Computed values

formula & symmetry & method & result \\
\hline
magnesium mercury selenide MgHgSe$_2$ & P3m1, #156 & r2SCAN+rVV10 and r2SCAN & 11 component of the elastic stiffness tensor in Voigt notation 71.7 GPa; 12 component of the elastic stiffness tensor in Voigt notation 45.4 GPa; 13 component of the elastic stiffness tensor in Voigt notation 37.1 GPa; 33 component of the elastic stiffness tensor in Voigt notation 80.7 GPa; 44 component of the elastic stiffness tensor in Voigt notation 11.7 GPa; 14 component of the elastic stiffness tensor in Voigt notation 0.2 GPa \\
Sc3AsO7 & C2221 & r²SCAN & 11 component of the elastic stiffness tensor in Voigt notation 253 GPa; 12 component of the elastic stiffness tensor in Voigt notation 93.2 GPa; 13 component of the elastic stiffness tensor in Voigt notation 147 GPa; 22 component of the elastic stiffness tensor in Voigt notation 383 GPa; 23 component of the elastic stiffness tensor in Voigt notation 121 GPa; 33 component of the elastic stiffness tensor in Voigt notation 375 GPa \\
Dy3CuSiSe7 & P63 & r²SCAN & 11 component of the elastic stiffness tensor in Voigt notation 114 GPa; 12 component of the elastic stiffness tensor in Voigt notation 38.9 GPa; 13 component of the elastic stiffness tensor in Voigt notation 48.0 GPa; 33 component of the elastic stiffness tensor in Voigt notation 66.6 GPa; 44 component of the elastic stiffness tensor in Voigt notation 33.3 GPa \\
rubidium tetraperoxoniobate & I$\bar{4}$2m, #121 & r²SCAN & 11 component of the elastic stiffness tensor in Voigt notation 77.3 GPa; 12 component of the elastic stiffness tensor in Voigt notation 25.4 GPa; 13 component of the elastic stiffness tensor in Voigt notation 16.0 GPa; 33 component of the elastic stiffness tensor in Voigt notation 49.2 GPa; 44 component of the elastic stiffness tensor in Voigt notation 10.9 GPa; 66 component of the elastic stiffness tensor in Voigt notation 13.1 GPa \\
YInSeS & P$\bar{6}$m2, #187 & r2SCAN+rVV10 and r2SCAN & 11 component of the elastic stiffness tensor in Voigt notation 78.5 GPa; 12 component of the elastic stiffness tensor in Voigt notation 27.7 GPa; 13 component of the elastic stiffness tensor in Voigt notation 27.8 GPa; 33 component of the elastic stiffness tensor in Voigt notation 88.5 GPa; 44 component of the elastic stiffness tensor in Voigt notation 23.0 GPa \\
Te2SO7 & Pmn21 & r2SCAN+rVV10 and r2SCAN & 11 component of the elastic stiffness tensor in Voigt notation 82.9 GPa; 12 component of the elastic stiffness tensor in Voigt notation 43.9 GPa; 13 component of the elastic stiffness tensor in Voigt notation 23.1 GPa; 22 component of the elastic stiffness tensor in Voigt notation 58.2 GPa; 23 component of the elastic stiffness tensor in Voigt notation 15.7 GPa; 33 component of the elastic stiffness tensor in Voigt notation 56.7 GPa \\
La$_6$Al$_2$SiS$_{14}$ & P3, #143 & r²SCAN & 15 component of the elastic stiffness tensor in Voigt notation 2.3 GPa \\
BeSnP2 & I-42d & r²SCAN & 11 component of the elastic stiffness tensor in Voigt notation 133 GPa; 12 component of the elastic stiffness tensor in Voigt notation 53.6 GPa; 13 component of the elastic stiffness tensor in Voigt notation 51.6 GPa; 33 component of the elastic stiffness tensor in Voigt notation 133 GPa; 44 component of the elastic stiffness tensor in Voigt notation 67.3 GPa; 66 component of the elastic stiffness tensor in Voigt notation 69.4 GPa \\
Mg2TiO4 & P4122 & r²SCAN & 11 component of the elastic stiffness tensor in Voigt notation 284 GPa; 12 component of the elastic stiffness tensor in Voigt notation 72.2 GPa; 13 component of the elastic stiffness tensor in Voigt notation 127 GPa; 33 component of the elastic stiffness tensor in Voigt notation 222 GPa; 44 component of the elastic stiffness tensor in Voigt notation 108 GPa; 66 component of the elastic stiffness tensor in Voigt notation 50.7 GPa \\
Ag$_3$SbS$_4$ & Pmn2$_1$, #31 & r²SCAN & 11 component of the elastic stiffness tensor in Voigt notation 63.4 GPa; 12 component of the elastic stiffness tensor in Voigt notation 43.4 GPa; 13 component of the elastic stiffness tensor in Voigt notation 36.8 GPa; 22 component of the elastic stiffness tensor in Voigt notation 68.2 GPa; 23 component of the elastic stiffness tensor in Voigt notation 44.3 GPa; 33 component of the elastic stiffness tensor in Voigt notation 81.2 GPa \\
Co3CrSe4 & P-43m & r2SCAN+U and HSE06 & 11 component of the elastic stiffness tensor in Voigt notation 48.6 GPa; 12 component of the elastic stiffness tensor in Voigt notation 20.1 GPa; 13 component of the elastic stiffness tensor in Voigt notation 19.6 GPa; 22 component of the elastic stiffness tensor in Voigt notation 50.9 GPa; 23 component of the elastic stiffness tensor in Voigt notation 17.2 GPa; 33 component of the elastic stiffness tensor in Voigt notation 55.4 GPa \\
NiP$_2$O$_7$ & P2$_1$, #4 & r2SCAN+U & 11 component of the elastic stiffness tensor in Voigt notation 196 GPa; 12 component of the elastic stiffness tensor in Voigt notation 55.4 GPa; 13 component of the elastic stiffness tensor in Voigt notation 57.9 GPa; 22 component of the elastic stiffness tensor in Voigt notation 134 GPa; 23 component of the elastic stiffness tensor in Voigt notation 72.2 GPa; 33 component of the elastic stiffness tensor in Voigt notation 138 GPa \\
Rb$_2$Sr$_2$(CO$_3$)$_3$ & I2$_1$3, #199 & r²SCAN & 11 component of the elastic stiffness tensor in Voigt notation 89.6 GPa; 12 component of the elastic stiffness tensor in Voigt notation 25.0 GPa; 44 component of the elastic stiffness tensor in Voigt notation 14.9 GPa \\
verneite (Na$_2$Ca$_3$Al$_2$F$_{14}$) & - & r²SCAN & 11 component of the elastic stiffness tensor in Voigt notation 95.5 GPa; 12 component of the elastic stiffness tensor in Voigt notation 46.2 GPa; 44 component of the elastic stiffness tensor in Voigt notation 32.9 GPa \\
Ca4ZnCoSi4O14 & P-4 & r2SCAN+U and HSE06 & 11 component of the elastic stiffness tensor in Voigt notation 153 GPa; 12 component of the elastic stiffness tensor in Voigt notation 94.9 GPa; 13 component of the elastic stiffness tensor in Voigt notation 57.7 GPa; 33 component of the elastic stiffness tensor in Voigt notation 164 GPa; 44 component of the elastic stiffness tensor in Voigt notation 25.6 GPa; 66 component of the elastic stiffness tensor in Voigt notation 58.1 GPa \\
TlZnAsO$_4$ & P2$_1$, #4 & r²SCAN & 46 component of the elastic stiffness tensor in Voigt notation 1.1 GPa \\
zinc metagermanate & Amm2, #38 & r²SCAN & 11 component of the elastic stiffness tensor in Voigt notation 281 GPa; 12 component of the elastic stiffness tensor in Voigt notation 75.4 GPa; 13 component of the elastic stiffness tensor in Voigt notation 67.5 GPa; 22 component of the elastic stiffness tensor in Voigt notation 258 GPa; 23 component of the elastic stiffness tensor in Voigt notation 65.4 GPa; 33 component of the elastic stiffness tensor in Voigt notation 93.8 GPa \\
SrLaMnSbO6 & Pc & r2SCAN+U and HSE06 & 46 component of the elastic stiffness tensor in Voigt notation -0.1 GPa \\
BiGa$_3$(BO$_3$)$_4$ & R32, #155 & r²SCAN & 11 component of the elastic stiffness tensor in Voigt notation 364 GPa; 12 component of the elastic stiffness tensor in Voigt notation 205 GPa; 13 component of the elastic stiffness tensor in Voigt notation 112 GPa; 33 component of the elastic stiffness tensor in Voigt notation 231 GPa; 44 component of the elastic stiffness tensor in Voigt notation 59.6 GPa; 14 component of the elastic stiffness tensor in Voigt notation 14.0 GPa \\
Cu$_3$POSe$_3$ & Cm, #8 & r²SCAN & 11 component of the elastic stiffness tensor in Voigt notation 73.9 GPa; 12 component of the elastic stiffness tensor in Voigt notation 32.2 GPa; 13 component of the elastic stiffness tensor in Voigt notation 35.9 GPa; 22 component of the elastic stiffness tensor in Voigt notation 119 GPa; 23 component of the elastic stiffness tensor in Voigt notation 45.1 GPa; 33 component of the elastic stiffness tensor in Voigt notation 73.9 GPa \\
orthorhombic Ca$_3$Mn$_2$O$_7$ & Cmc2$_1$, #36 & r2SCAN+U and PBEsol+U & 11 component of the elastic stiffness tensor in Voigt notation 272 GPa; 12 component of the elastic stiffness tensor in Voigt notation 140 GPa; 13 component of the elastic stiffness tensor in Voigt notation 118 GPa; 22 component of the elastic stiffness tensor in Voigt notation 253 GPa; 23 component of the elastic stiffness tensor in Voigt notation 102 GPa; 33 component of the elastic stiffness tensor in Voigt notation 250 GPa \\
strontium bismuth oxide Sr$_4$Bi$_6$O$_{19}$ & I23, #197 & r²SCAN & 11 component of the elastic stiffness tensor in Voigt notation 134 GPa; 12 component of the elastic stiffness tensor in Voigt notation 14.0 GPa; 44 component of the elastic stiffness tensor in Voigt notation 19.0 GPa \\
Mn$_4$P$_6$ON$_{12}$ & I$\bar{4}$3m, #217 & r2SCAN and HSE06 & 11 component of the elastic stiffness tensor in Voigt notation 232 GPa; 12 component of the elastic stiffness tensor in Voigt notation 122 GPa; 44 component of the elastic stiffness tensor in Voigt notation 90.2 GPa \\
bismuth nickel tantalum oxide BiNiTaO$_6$ & P4$_2$nm, #102 & r2SCAN+U and HSE06 & 11 component of the elastic stiffness tensor in Voigt notation 220 GPa; 12 component of the elastic stiffness tensor in Voigt notation 149 GPa; 13 component of the elastic stiffness tensor in Voigt notation 129 GPa; 33 component of the elastic stiffness tensor in Voigt notation 361 GPa; 44 component of the elastic stiffness tensor in Voigt notation 73.7 GPa; 66 component of the elastic stiffness tensor in Voigt notation 170 GPa \\